TASK run on (100) AlInO₃ surface (Pnma, #62), 10.5 Å thick film finished: ionization energy = 6.8 eV
DFT (PBEsol) run on Al₄AsSb₃ (P3m1, #156), Sb_As (q = 0), relative to the pure elements, supercell of 72 atoms finished: defect formation energy = 0.4 eV
MS-B86bl run on CrTi₅N₆ (C2/m, #12), Hf_Ti (site 3 of 3), substitution level 1/15 (remark: not the ground state) finished: density of states within about 0.4 eV of the Fermi level = 0.377 states/eV per atom, spin polarisation near the Fermi level = -0.37 %, net spin moment of the cell = 7.469 μB, largest spin moment on one atom = 2.384 μB
hybrid DFT (HSE06) run on (010) NaSO₂Br surface (P2₁/m, #11), 8.2 Å thick film finished: electron affinity = 4.8 eV
DFT (r2SCAN) run on (101) Al₆Cu surface (I4/mmm, #139), 8.4 Å thick film finished: surface energy = 1.2 J/m2
OFR2 run on alpha-nickel molybdate (C2/m, #12), Cr_Ni (site 2 of 2), substitution level 1/4 finished: net spin moment of the cell = 8 μB, largest spin moment on one atom = 2.614 μB
r²SCAN+SOC run on rutile WO2 (P42/mnm), (101) surface, 4.7 Å film finished: surface energy = 1.3 J/m2
r²SCAN+SOC run on CuTi₆Se₂ (P6̄2m, #189) finished: calculated band gap = 0.0 eV
GFN1-xTB (tight binding) run on W₂Nb₂S₇Se (P1, #1) finished: density of states within about 0.4 eV of the Fermi level = 0.756 states/eV per atom
PET-MAD-S 1.6 (machine-learned potential) run on Mg₂SiGeP₂As₂ (C2, #5) finished: volume = 23 Å³/atom
AM05 run on Ag₅Ba₃, (110) film, thickness ≈ 9 Å, La substituted for the outermost Ba finished: density of states within about 0.2 eV of the Fermi level = 0.690 states/eV per atom
PET-OMat-S (machine-learned potential) run on Pt3Al2 (P63/mmc) finished: elastic constant C44 = 40.42 GPa, Poisson's ratio (Hill average) = 0.305, longitudinal speed of sound in a polycrystal = 4.406 km/s, transverse speed of sound in a polycrystal = 2.332 km/s, elastic Debye temperature = 302.2 K
DFT (r2SCAN) run on In₃BN₄ (P6₃mc, #186), P_N (site 1 of 2), substitution level 1/16 finished: substitution energy = 1.2 eV
hybrid DFT (HSE06) run on Hg₂Ag₃CuSi₂S₈ (P1, #1) finished: energy of formation = -0.4 eV/atom
HISS run on pseudobrookite magnesium dititanate, C_O (next to 2 Mg and 2 Ti), substitution level 1/30 finished: calculated widest gap near the Fermi level = 2.981 eV, calculated gap between filled and empty levels = 2.981 eV, net spin moment of the cell = 2 μB, largest spin moment on one atom = 1.166 μB; vs experimental value: undoped MgTi2O5 (Cmcm): band gap = 3.6 eV (298 K)
OFR2 run on Al₂RhNb (P4/mmm, #123) finished: density of states within about 0.2 eV of the Fermi level = 0.384 states/eV per atom, mean Fermi velocity = 4.824 10⁵ m/s
hybrid DFT (HSE06) run on AuSbOS (P21), neutral S vacancy (3-fold site), 32-atom cell finished: mean outward shift of the defect site's first shell of neighbours = -0.417 Å, largest shift of a host atom = 1.454 Å
r²SCAN+rVV10 run on Ta₂PdTe₆ (C2/m, #12), Vac_Te (q = 0) (site 1 of 3), 27-site supercell finished: mean outward shift of the defect site's first shell of neighbours = 0.122 Å, largest shift of a host atom = 0.268 Å
r²SCAN+D3(BJ)-ATM run on monoclinic zirconium oxide, Lu_Zr, with 25% lutetium finished: net spin moment of the cell = 1 μB, largest spin moment on one atom = 0.309 μB
DFT (r2SCAN) run on In₂Cu₄MnTi (P4/mmm, #123), vanadium replacing manganese, substitution level 1/4 finished: density of states within about 0.4 eV of the Fermi level = 0.395 states/eV per atom, spin polarisation near the Fermi level = 13.01 %, net spin moment of the cell = 15.27 μB, largest spin moment on one atom = 3.972 μB
DFT (PBEsol) run on (101̄0) BiPd₂ surface (P6̄2m, #189), 13.3 Å thick film finished: density of states within about 0.2 eV of the Fermi level = 0.481 states/eV per atom
DFT (r2SCAN) run on Cr₃Nb₂Si (R3̄m, #166), Cr_Nb (q = 0), 24-site supercell finished: density of states within about 0.4 eV of the Fermi level = 0.644 states/eV per atom, spin polarisation near the Fermi level = 9.60 %, net spin moment of the cell = 1.282 μB, largest spin moment on one atom = 2.628 μB
DFT (r2SCAN) run on Sc₂Ba₂O₅ (P4/mmm, #123), Y_Sc, substitution level 1/8 finished: lattice constant a = 4.178 Å, lattice constant c = 8.277 Å, mean distance from the doped site to its 5 nearest neighbours = 2.192 Å, change in volume per atom = 1.848 %
DFT (r2SCAN) run on CoLi₆O₄ (P4₂/nmc, #137), Mn_Li (site 2 of 2), with 8.33% manganese finished: net spin moment of the cell = 10 μB, largest spin moment on one atom = 3.732 μB